| formula | case | theory | remark | result |
|---|---|---|---|---|
| amorphous SiO2 with 4.1 OH per nm² | O atom (in a molecule with no bond to the surface; bonded to C; accepting 2 H bonds from O) of intact adsorbed MeCHO, coverage 0.69 per nm² | r²SCAN ΔSCF on r²SCAN+rVV10 geometries | not checked against measurements; one small patch, and a learned potential made the glass; the surface is metastable, as it has a lower form; at best metastable, as a reacted form is lower | initial-state part of the O 1s shift (relative to O bonded to C in gaseous MeCHO) 1.70 eV |
| single Ir atom on free-standing monolayer 1H-WS₂ with a single W vacancy | - | RPBE on r²SCAN+rVV10 geometries | the same calculation in r2SCAN+rVV10 missed its lab check; a lower path may be missing | relative energy of the permeation transition state (reference: isolated atom) -8.54 eV; energy at the top of the pass-through path measured from the adatom state on the pristine monolayer -6.48 eV |
| gaseous SeO2F2 | name: difluorodioxoselenium | CCSD(T)//ωB97X-D3(BJ) | not checked against measurements | vertical ionization energy 13.25 eV; adiabatic ionization potential 12.73 eV; vertical electron affinity (VEA) 0.68 eV; vertical detachment energy (VDE) of the anion 4.70 eV |
| neutral Cl atom interacting with a neutral Se atom in vacuum | zero of energy at infinitely separated atoms, lowest electronic state obtained | scalar-relativistic r²SCAN | not checked against measurements | E_int at R = 0.5 Å 1138.6 eV; E_int at R = 0.6 Å 626.4 eV; E_int at R = 0.7 Å 373.4 eV; E_int at R = 0.8 Å 238.5 eV; E_int at R = 0.9 Å 157.2 eV; E_int at R = 1 Å 104.0 eV |
| 3-atom Co cluster on the bare TiC(100) surface | no reaction with the surface | RPBE | the same calculation in r2SCAN+rVV10 missed its lab check; its magnetic state differs between methods | energy of the heaped or upright form less the flat-lying form 1.22 eV |
| gas-phase dissociative ionization e⁻ + Si(NEtMe)(OMe)2 → Si(OMe)2⁺ + NEtMe + 2 e⁻ | - | r²SCAN-D4//ωB97X-D3(BJ) | not checked against measurements | thermodynamic energy threshold E_thr at 0 K 10.24 eV |
| gas-phase dissociation AlMeI2 → AlMeI + I | - | CCSD(T)//ωB97X-D3(BJ) | not checked against measurements | BDE at 0 K 3.51 eV |
| gaseous GaCl3(NH3)⁺ | doublet, cation of: amminetrichlorogallium | ωB97X-D3(BJ) | - | zero-point energy EZP 1.183 eV; lowest harmonic vibrational wavenumber 61 1/cm; highest harmonic vibrational frequency 3548 1/cm |